When the breakup of the free negative ion GeCl₂(OH)⁻ into GeCl(OH) and Cl⁻ fragments is calculated with ωB97M-V//ωB97X-D3(BJ) (remark: not checked against measurements), the dissociation energy at 0 K is 1.75 eV.
We ran PBEsol + Boltzmann transport with a constant mean free path on Mo3Re2C in P4132 (r2SCAN structure) (remark: not checked against measurements) and found that its Δρ_⊥/ρ_0 (orbital, averaged over three axes, Bλ = 100 T·nm) is 4.7 %, its Δρ_⊥/ρ_0 (orbital, averaged over three axes, Bλ = 1000 T·nm) is 95 %, its three-axis-averaged longitudinal orbital magnetoresistance at Bλ = 100 T·nm is 2.7 % and its three-axis-averaged longitudinal orbital magnetoresistance at Bλ = 1000 T·nm is 35 %.
We ran HSE06 on W on Hf's site in HfZrO4 in Pc (net spin 1 μB at charge -5 and 0 μB at charge -6) (remark: one charge is never the lowest (negative U); the same atoms are lower as another defect; a lower electronic state was found; an unsure charge correction; such barriers missed their lab check, and real ones can be far lower) and found that its classical electron trapping barrier from configuration-coordinate potential energy curves, defect charge -5 before capture is 0.33 eV and its Marcus electron-capture barrier, q = -5 is 0.20 eV.
We ran HSE06 on Ge on Y's site in orthorhombic YF3 in Pnma (remark: this method missed its lab check on levels) and found that its E_ZPL (hole capture, initial charge -2) is 8.61 eV, its Franck-Condon shift d_FC for capture of a hole by a center of charge -2 is 1.93 eV, its average phonon energy for hole capture in charge state -2 is 41 meV, its lower limit of the Huang-Rhys parameter for hole capture at q = -2 is 46.9, its classical energy barrier for hole capture by multiphonon emission at charge -2 is 5.78 eV and its peak emission energy E_em for hole capture at charge -2 (if radiative) is 6.68 eV.
We ran PBEsol on Au solute at the CSL-matched Cu(111)‖Ru(0001) interface (areal solute density 1/0.72 nm⁻², commensurate 13:12 surface cells, θ = 16.1°, ε(Ru) = -2.7%, -2.7%) (remark: not checked against measurements; an idealized interface, with no sites tried inside the Ru) and found that its segregation energy at the most stable site, relative to a substitutional site in bulk Cu (negative = favorable segregation) is -0.02 eV.
When gaseous RuI4⁺ (doublet, cation of: ruthenium tetraiodide) is calculated with ωB97X-D3(BJ), the ZPVE is 0.087 eV, the lowest harmonic vibrational frequency is 46 1/cm and the maximum harmonic wavenumber ν̃_max is 321 1/cm.
We ran PBEsol (partly with r2SCAN force constants) + T-matrix and Boltzmann transport on beryllium incorporated on the silicon sublattice (BeSi) in β-Si₃N₄ in P6₃/m ([defect] = 1×10²⁰ cm⁻³, q = -2, ignoring scattering from mobile carriers) (remark: the same calculation in r2SCAN missed its lab check on dopants that give free carriers; the defect's scattering is probably a little low; the change in the bonds probably reaches beyond the atoms calculated; this method makes the pure crystal's conductivity far too high) and found that its mean defect scattering rate of 2 THz phonons is 0.18 ns⁻¹, its mean defect scattering rate of 3 THz phonons is 1.2 ns⁻¹, its mean defect scattering rate of 4 THz phonons is 1.8 ns⁻¹, its mean defect scattering rate of 6 THz phonons is 14 ns⁻¹, its mean defect scattering rate of 8 THz phonons is 45 ns⁻¹ and its mean defect scattering rate of 12 THz phonons is 60 ns⁻¹.
We ran r²SCAN on the hydrogen interstitial paired with aluminum incorporated on the hafnium sublattice (Hᵢ–Al_Hf) in monoclinic HfO₂ (charge state -2) (remark: such values missed their lab check) and found that its initial-state O 1s core-level binding energy shift relative to the pristine crystal for an atom 2.9 Å from the defect center is -0.62 eV, its initial-state O 1s core-level binding energy shift relative to the pristine crystal for an atom 3.5 Å from the defect center is -0.66 eV, its initial-state ΔBE(O 1s) w.r.t. perfect crystal (one atom at r = 3.7 Å from defect center, 3rd highest value of 3 site types at this r) is -0.57 eV, its initial-state O 1s core-level shift (ΔBE) from pristine bulk for one atom in the shell 3.7 Å from the defect center, ranked 2nd of the shell's 3 site classes by decreasing value is -0.38 eV, its O 1s binding energy shift from the defect-free crystal in the initial-state approximation, for one atom 3.7 Å from the defect centre (highest value of 3 site types at this distance) is -0.30 eV and its initial-state O 1s core-level binding energy shift relative to the pristine crystal for an atom 4.1 Å from the defect center is -0.50 eV.
We ran ωB97M-V//ωB97X-D3(BJ) on gaseous Ta(NtBu)(NEt2) (name: (tert-butylimido)(diethylamido)tantalum) and found that its weight of Ta-centered 5d orbitals in the relaxed anion's excess-electron orbital is 90 %, its weight of Ta-centered 6s orbitals in the relaxed anion's excess-electron orbital is 6 % and its r_rms of the extra electron's orbital in the relaxed anion is 1.5 Å.
When polar orthorhombic Pca2₁ Hf₀.₅Zr₀.₅O₂ with Al on an Hf site paired with a vacant O site at the 180° domain wall on (100) (tetragonal distortion pattern reversed, polar layers aligned, cation layers alternating along c, charge state +1, defect pair at (0, 0, 0) and (0.25, -0.25, -0.25) in the nonpolar parent cell, 3-fold coordinated O site, wall area 51 Å² per pair) is calculated with LDA on r2SCAN+rVV10 geometries (remark: not checked against measurements; the defect partly reverses its neighbours; the defect changes its form as the wall passes; uncorrected for its images' field, which can attract the wall), the abs(E_domain 1 − E_domain 2) of the defect is 0.471 eV.
We ran PBEsol on HSE06 geometries on a Si dangling bond (backed by three Si, a centre of the Pb family) (charge +1; 1.1 Å into the Si from the interface; nearest its centre are Si at 0.0 Å, Si at 2.3 Å and Si at 2.3 Å) in a stack of nitrided SiO2 on Si(110) (remark: atoms' shifts narrowly missed their lab check; one small model of the interface) and found that its initial-state Si 2p binding energy shift due to the defect, for a single atom 0.0 Å from the defect centre is 1.18 eV, its defect-induced Si 2p BE shift without final-state effects (one atom 2.3 Å from the defect center, lower signed value of the 2 site types there) is 0.50 eV, its initial-state contribution to the defect-induced Si 2p binding-energy shift ΔE_B, averaged over 2 atoms 2.3 Å from the defect center (algebraically higher of 2 distinct shifts at that distance) is 0.57 eV, its initial-state O 1s binding energy shift due to the defect, for a single atom 3.1 Å from the defect centre is 0.44 eV, its initial-state O 1s binding energy shift due to the defect, for a single atom 3.4 Å from the defect centre is 0.44 eV and its initial-state Si 2p binding energy shift due to the defect, for a single atom 3.4 Å from the defect centre is 0.46 eV.
When an O atom (bonded to 1 In and 2 Ga; 3.73 Å from the defect) at an O vacancy holding two H (charge +2; as one H on metal and a hydroxyl; the missing O was bonded to 2 Ga and 2 Zn; nearest metals Ga at 1.8 Å, Ga at 1.9 Å, Zn at 2.6 Å, Zn at 3.4 Å and Zn at 3.6 Å) in amorphous InGaZnO4 of low density (5.24 g/cm³) is calculated with HSE06 on r2SCAN geometries (remark: such values missed their lab check; a learned potential made the glass; includes a lasting rearrangement of the glass), the C_Q (e²qQ/h) of ¹⁷O is 5.60 MHz.